Computed values

| formula | symmetry | system | theory | remark | result |
|---|---|---|---|---|---|
| Ru | P6₃/mmc | cleavage along a (0001) plane doped with Nb at Ru sites, 3.95 Nb atoms/nm² (1 per 4 primitive surface cells), charge-neutral supercell, cleaved between atomic layers 2.13 Å apart | r2SCAN+rVV10 on r2SCAN geometries | the same calculation in r2SCAN missed its lab check | change in relaxed ideal work of fracture per Nb atom (energy at the new surface minus that in the bulk, negative if embrittling) -0.22 eV; relative shift of the relaxed separation work from the pure-crystal value -2.1 % |
| MoSi₂ | I4/mmm | cleavage along a (001) plane doped with Nb at Mo sites, C11b, Nb areal density 2.44 atoms/nm², i.e. 1 per 4 primitive cells of the cleavage plane, no net charge, cleavage between layers separated by 1.33 Å, symmetric Si termination | PBEsol on rescaled r2SCAN geometries | not checked against measurements | change in relaxed ideal work of fracture per Nb atom (energy at the new surface minus that in the bulk, negative if embrittling) -0.37 eV; relative shift of the relaxed separation work from the pure-crystal value -2.7 %; relaxed work of separation W_sep (both surfaces combined) 5.13 J m⁻² |